DFT results

DFT (r2SCAN) predicts that TiMo (Cmmm) has a DOS at E_F of 1.141 states/eV per atom and a Fermi velocity averaged over the Fermi surface of 4.509 10⁵ m/s.
DFT (PBE) predicts that TaRuC2 (P-6m2) (3 GPa) has a DOS at E_F of 0.675 states/eV per atom and a Fermi velocity averaged over the Fermi surface of 2.413 10⁵ m/s.
WC predicts that vanadium mononitride (P63/mmc) has a DOS at E_F of 0.556 states/eV per atom and a Fermi velocity averaged over the Fermi surface of 2.413 10⁵ m/s.
DFT (PBEsol) predicts that Cd2SbI (P-6m2) (0.5 GPa) has a DOS at E_F of 0.375 states/eV per atom and a Fermi velocity averaged over the Fermi surface of 6.270 10⁵ m/s.
DFT (r2SCAN) predicts that WMo3N4 (P-6m2) has a DOS at E_F of 0.310 states/eV per atom.
DFT (r2SCAN) gives Pb2HfNbO6 (R3m) (at 9 GPa) a DOS at E_F of 0.426 states/eV per atom.
DFT (PBEsol) gives Au3Pd3Sn2 (Pm) a DOS at E_F of 0.418 states/eV per atom.
DFT (r2SCAN) predicts that delta′-Ti2N (I41/amd) (+3% biaxial strain in the (001) plane) has a DOS at E_F of 0.512 states/eV per atom, a strain energy E_s of 30.05 meV atom⁻¹ and a mean in-plane normal stress in the tension-positive convention of 11.87 GPa.
DFT (PBE) predicts that AuHgSn8 (C222) (remark: doubtful) has a DOS at E_F of 0.334 states/eV per atom.
TPSS gives NbReS2Se2 (P-6m2) (at 6 GPa) (remark: doubtful) a DOS at E_F of 0.580 states/eV per atom.
DFT (PBEsol) predicts that NiAs-type PtSn (ε = +2% along [11-20], all other strain components zero) has a DOS at E_F of 0.376 states/eV per atom, a Fermi velocity averaged over the Fermi surface of 9.631 10⁵ m/s, a strain energy E_s of 4.603 meV atom⁻¹ and a σ (uniaxial, tension positive) of 3.451 GPa.
DFT (PBE) predicts that B1 vanadium monocarbide has a DOS at E_F of 0.577 states/eV per atom and a Fermi velocity averaged over the Fermi surface of 4.610 10⁵ m/s.
DFT (PBE) predicts that PtNiGeSi (P21) (+3% biaxial strain in (100), no Poisson relaxation) has a DOS at E_F of 0.394 states/eV per atom.
DFT (r2SCAN) gives GaSbP2 (P-4m2) (1.5 GPa) a DOS at E_F of 0.441 states/eV per atom and a Fermi velocity averaged over the Fermi surface of 5.744 10⁵ m/s.
PW91 gives Mn3Co3AsP2 (P-62m) (under +2.25% shear between [1-100] and [11-20]) a DOS at E_F of 0.540 states/eV per atom, a spin polarization ratio near the Fermi energy of -33.23 % and a highest spin moment of any atom of 2.847 μ_B.
PBEsol+D3(BJ) predicts that zinc silicon nitride (P-6m2) has a DOS at E_F of 0.257 states/eV per atom and a Fermi velocity averaged over the Fermi surface of 5.474 10⁵ m/s.
DFT (PBE) predicts that Ga2NP (P3m1) (+1.5% equibiaxial strain in (0001)) has a DOS at E_F of 0.092 states/eV per atom, a strain energy E_s of 4.558 meV atom⁻¹ and a mean in-plane normal stress in the tension-positive convention of 3.019 GPa.
DFT (r2SCAN) predicts that TiVSi2 (Cmmm) has a DOS at E_F of 0.593 states/eV per atom.
DFT (PBE) predicts that PtNiCu2 (C2/m) has a DOS at E_F of 0.590 states/eV per atom, a Fermi velocity averaged over the Fermi surface of 4.593 10⁵ m/s, a Hill shear modulus of 69.36 GPa, a Hill-averaged Young's modulus of 184.8 GPa, a Poisson's ratio ν_H in the Hill approximation of 0.333 and a v_L (polycrystal) of 4.709 km s⁻¹.
DFT (r2SCAN) predicts that zirconium monocarbide (P63/mmc) has a DOS at E_F of 0.152 states/eV per atom and a Fermi velocity averaged over the Fermi surface of 6.728 10⁵ m/s.
LAK gives metallic rhodium a DOS at E_F of 1.330 states/eV per atom and a Fermi velocity averaged over the Fermi surface of 6.022 10⁵ m/s.
optB88-vdW predicts that PbAlSiH (P3m1) (at the lattice parameters of BaAlSiH) has a DOS at E_F of 0.151 states/eV per atom and a Fermi velocity averaged over the Fermi surface of 4.870 10⁵ m/s.
DFT (PBEsol) predicts that KLaRuO4 (I4mm) (+4.5% biaxial strain in (001), no Poisson relaxation) has a DOS at E_F of 0.827 states/eV per atom, a strain energy E_s of 53.00 meV atom⁻¹ and a mean in-plane normal stress in the tension-positive convention of 12.55 GPa.
DFT (PBE) predicts that CuZnAlP2 (Pmmm) has a DOS at E_F of 0.400 states/eV per atom.